First-principles data

crystal; space group; case; experimental value; method; remark; result
FeCaSi2; Cmcm; pressurized to 2.5 GPa; -; PBEsol; -; "density of electronic states g(E) within roughly 0.2 eV on either side of the Fermi level 0.737 states/eV per atom; largest on-site spin moment 0.554 Bohr magnetons"
Zr2GeC MAX phase; P6_3/mmc; -; -; r2SCAN+SOC; -; density of electronic states g(E) within roughly 0.2 eV on either side of the Fermi level 0.362 states/eV per atom
Hf6CN2; P-31m; -1.5% equibiaxial strain in (10-10); -; WC; -; density of electronic states g(E) within roughly 0.2 eV on either side of the Fermi level 0.855 states/eV per atom
TlFe5; P4/mmm; -; -; optPBE-vdW; -; "density of electronic states g(E) within roughly 0.2 eV on either side of the Fermi level 0.923 states/eV per atom; spin polarisation of the electronic states near the Fermi level -43.14 %; largest on-site spin moment 2.584 Bohr magnetons"
LiCo2Zr2; Immm; -3% strain along the [010] axis, no transverse cell relaxation; -; PBEsol; doubtful: the average over energy may be far from the value at the Fermi level itself, and can even change the other way; density of electronic states g(E) within roughly 0.2 eV on either side of the Fermi level 0.794 states/eV per atom
rock-salt TiC; -; +0.5% [110] uniaxial strain; -; r2SCAN; -; "density of electronic states g(E) within roughly 0.2 eV on either side of the Fermi level 0.127 states/eV per atom; E_strain 0.320 meV atom⁻¹; uniaxial tensile stress (negative in compression) 2.206 GPa"
CdPt2Sc; P4/mmm; pressurized to 10 GPa; -; WC; -; "density of electronic states g(E) within roughly 0.2 eV on either side of the Fermi level 0.269 states/eV per atom; ⟨vF⟩ 7.840 10⁵ m/s"
GaFe3Mg2; R-3m; -; -; optB88-vdW+SOC; -; "density of electronic states g(E) within roughly 0.2 eV on either side of the Fermi level 0.950 states/eV per atom; largest on-site spin moment 2.124 Bohr magnetons; maximum on-site orbital magnetic moment (absolute value) 0.053 Bohr magnetons"
CoZrSi; P6_3mc; -; -; PBEsol; -; density of electronic states g(E) within roughly 0.2 eV on either side of the Fermi level 0.870 states/eV per atom
Ba2C2Br; C2/c; same cell size and shape as Ba2C2I; -; r2SCAN; -; density of electronic states g(E) within roughly 0.2 eV on either side of the Fermi level 0.461 states/eV per atom
omega-Ti; -; +0.5% [0001] uniaxial strain; -; rMS-RPBEl; doubtful: the average over energy may be far from the value at the Fermi level itself, and can even change the other way; density of electronic states g(E) within roughly 0.2 eV on either side of the Fermi level 0.874 states/eV per atom
Ga4Ti2Hf; Immm; pressurized to 4 GPa; -; HSE06; -; density of electronic states g(E) within roughly 0.2 eV on either side of the Fermi level 0.342 states/eV per atom
PdCo3GeSi3; R3; -; -; optB88-vdW; -; density of electronic states g(E) within roughly 0.2 eV on either side of the Fermi level 0.453 states/eV per atom
In3MgIr; Pm-3m; same cell size and shape as CoMgIn3; -; HSE06; -; density of electronic states g(E) within roughly 0.2 eV on either side of the Fermi level 0.341 states/eV per atom
Al3Ti2Hf2; P6/mmm; -1.5% [1-100] uniaxial strain; -; LAK; -; density of electronic states g(E) within roughly 0.2 eV on either side of the Fermi level 0.415 states/eV per atom
orthorhombic SnPd; -; +0.8% [010] uniaxial strain; -; r2SCAN; -; "density of electronic states g(E) within roughly 0.2 eV on either side of the Fermi level 0.234 states/eV per atom; E_strain 0.159 meV atom⁻¹; uniaxial tensile stress (negative in compression) 0.364 GPa"
Al5Co3Ti; Imm2; same cell size and shape as TiPt3Al5; -; PBEsol; -; density of electronic states g(E) within roughly 0.2 eV on either side of the Fermi level 0.853 states/eV per atom
TaZr2Te6; C2/m; +1.5% shear, axes [100] and [010]; -; rev-vdW-DF2; -; "density of electronic states g(E) within roughly 0.2 eV on either side of the Fermi level 0.481 states/eV per atom; E_strain 0.569 meV atom⁻¹; shear stress τ 0.421 GPa"
Ru5Co4Nb; P4/mmm; -; -; PBEsol; -; "density of electronic states g(E) within roughly 0.2 eV on either side of the Fermi level 1.386 states/eV per atom; spin polarisation of the electronic states near the Fermi level -3.23 %; largest on-site spin moment 0.829 Bohr magnetons"
Au6LuY; Pmm2; -; -; optB86b-vdW; -; density of electronic states g(E) within roughly 0.2 eV on either side of the Fermi level 0.332 states/eV per atom
Pd3TeSe5; R3; -; -; rev-vdW-DF2; -; density of electronic states g(E) within roughly 0.2 eV on either side of the Fermi level 0.451 states/eV per atom
PtCo7; Fm-3m; +1% equibiaxial strain in (001); -; PBEsol+SOC; -; "density of electronic states g(E) within roughly 0.2 eV on either side of the Fermi level 1.163 states/eV per atom; largest on-site spin moment 1.766 Bohr magnetons; maximum on-site orbital magnetic moment (absolute value) 0.075 Bohr magnetons"
D03 Fe3Si; -; -; ordered moment 2.15 μB (Cu2MnAl type, for Fe, Fe II site); r2SCAN+SOC; -; "density of electronic states g(E) within roughly 0.2 eV on either side of the Fermi level 0.699 states/eV per atom; largest on-site spin moment 2.583 Bohr magnetons; maximum on-site orbital magnetic moment (absolute value) 0.039 Bohr magnetons"
NiCoHfSi3; R3m; +0.5% equibiaxial strain in (0001); -; vdW-DF; -; density of electronic states g(E) within roughly 0.2 eV on either side of the Fermi level 0.352 states/eV per atom
V5S4; I4/m; +1% [001] uniaxial strain; -; PBEsol; -; "density of electronic states g(E) within roughly 0.2 eV on either side of the Fermi level 0.637 states/eV per atom; E_strain 0.972 meV atom⁻¹; uniaxial tensile stress (negative in compression) 2.373 GPa"
Hg3CoTi4; P4/mmm; same cell size and shape as Ti4CoZn3; -; r2SCAN; -; "density of electronic states g(E) within roughly 0.2 eV on either side of the Fermi level 1.092 states/eV per atom; stiffness matrix element C11 278.6 GPa; stiffness matrix element C12 237.7 GPa; stiffness matrix element C13 253.0 GPa; stiffness matrix element C33 278.9 GPa; stiffness matrix element C44 -407.9 GPa"
Mn2B; I4/mcm; -; -; vdW-DF2; -; density of electronic states g(E) within roughly 0.2 eV on either side of the Fermi level 1.002 states/eV per atom
GeSb; R3m; -; -; r2SCAN+rVV10; -; "density of electronic states g(E) within roughly 0.2 eV on either side of the Fermi level 0.069 states/eV per atom; modulus of rigidity (Hill average) 20.19 GPa; VRH-averaged elastic modulus E 49.53 GPa; stiffness matrix element C11 98.46 GPa; stiffness matrix element C12 28.47 GPa; stiffness matrix element C13 14.21 GPa"
In2AuNi2; P3m1; -; -; HSE06; -; density of electronic states g(E) within roughly 0.2 eV on either side of the Fermi level 0.355 states/eV per atom
Nb6Ta2Ti; P-31m; same cell size and shape as TiTa2Mo6; -; mBEEF; -; density of electronic states g(E) within roughly 0.2 eV on either side of the Fermi level 1.223 states/eV per atom
In3Au3Ni4; P2/m; -; -; BLYP; -; density of electronic states g(E) within roughly 0.2 eV on either side of the Fermi level 0.617 states/eV per atom
alpha-Pd3Nb; -; +2.4% equibiaxial strain in (001); -; PBEsol; -; "density of electronic states g(E) within roughly 0.2 eV on either side of the Fermi level 0.496 states/eV per atom; ⟨vF⟩ 4.355 10⁵ m/s; E_strain 15.38 meV atom⁻¹; average in-plane stress (σxx + σyy)/2 (tensile > 0) 6.612 GPa"